Calculated properties

WC run on Nb1 O5 Ta1 (space group P2/m, no. 10), sheared by +2.25% between the [001] and [010] axes finished: computed minimum direct band gap = 1.601 eV
PBEsol+D3(BJ) run on NaMgF3 (sodium magnesium fluoride) (space group Pnma, no. 62), (001) in-plane biaxial strain of +1.5% finished: computed minimum direct band gap = 6.836 eV
PBE run on ordered MgS0.2Te0.8 (space group R3m, no. 160) finished: computed minimum direct band gap = 1.827 eV
PBEsol run on layered LCO (space group R-3m, no. 166), +3% [0001] uniaxial strain finished: computed minimum direct band gap = 0.998 eV
PBE0 run on Hf1 S4 Sn1 (space group P3m1, no. 156), (0001) in-plane biaxial strain of -1% finished: computed minimum direct band gap = 3.330 eV
PBEsol+D3(BJ) run on InGaTe2 (space group R3m) (remark: doubtful: the gap is so narrow that the bands may be crossed or inverted) finished: computed minimum direct band gap = 0.096 eV
GW (G0W0 from PBE) run on half-Heusler TiPtGe, under uniaxial strain of +2.4% in the [001] direction, other dimensions fixed finished: computed minimum direct band gap = 2.001 eV
PBE0@PBE run on ordered W0.5Mo0.5Se0.5Te1.5 (space group P3m1, no. 156), (0001) in-plane biaxial strain of +1.2% finished: computed minimum direct band gap = 1.788 eV
revTPSS run on Ti5SiC6 (space group P31m), on the lattice of Sn5SiC6 finished: computed minimum direct band gap = 1.177 eV
HSE06 run on Bi2 Mg1 O6 Sn1 (space group Cm, no. 8) finished: computed minimum direct band gap = 4.300 eV
HSE06@PBE run on ordered Mg0.5Zn0.5Te0.25Se0.75 (space group Fmm2, no. 42), (001) in-plane biaxial strain of +1.5% finished: computed minimum direct band gap = 2.304 eV
r²SCAN+rVV10 run on SnMgO2 (space group P4mm) finished: computed minimum direct band gap = 2.366 eV
LDA run on ordered YSc0.5Ga0.5N2 (space group R-3m, no. 166), -4.5% [1-100] uniaxial strain finished: computed minimum direct band gap = 1.185 eV
PBE0@PBE run on ZrSiO4 (space group I41/amd), +0.75% uniaxial strain along [001] finished: computed minimum direct band gap = 7.984 eV
HSE06@PBE run on ordered ZnSe0.5Te0.5 (space group Pm, no. 6) finished: computed minimum direct band gap = 1.869 eV; vs lab value: ZnSe0.5Te0.5 (alloy, F-43m): band gap = 2.12 eV
PBE+D3(BJ) run on SnZnO2 (space group P4mm), at 4 GPa finished: computed minimum direct band gap = 1.139 eV
PW91 run on 21R-silicon carbide, (0001) in-plane biaxial strain of +1.6% finished: computed minimum direct band gap = 2.961 eV; vs lab value: unstrained SiC (cubic, F-43m): smallest direct gap = 6.0 eV (300 K)
HSE06@PBE run on Cl1 H2 Na1 O1 (space group Cmcm, no. 63) finished: computed minimum direct band gap = 6.645 eV
GW (G0W0 from PBEsol) run on ordered RuGe0.75Sn0.25 (space group R3, no. 146) (remark: doubtful: the step to a band edge, which was taken from another method's bands, may not hold here) finished: computed minimum direct band gap = 0.335 eV
WC run on Al1 Bi3 O6 (space group R3, no. 146), (0001) in-plane biaxial strain of +3% finished: computed minimum direct band gap = 2.208 eV
PBE run on Sc2InGaO6 (space group R3) finished: computed minimum direct band gap = 3.108 eV
PBE+D3(BJ) run on Sc2Te3 (scandium(III) telluride) (space group R-3m, no. 166) finished: computed minimum direct band gap = 0.953 eV
HSE06+D3(BJ) run on BaCaZr2O6 (space group P4/mmm) finished: computed minimum direct band gap = 5.141 eV
LDA run on ordered CuIn0.5Ga0.5O2 (space group Pmma, no. 51), +1.5% [001] uniaxial strain (remark: doubtful: the gap is so narrow that the bands may be crossed or inverted) finished: computed minimum direct band gap = 0.231 eV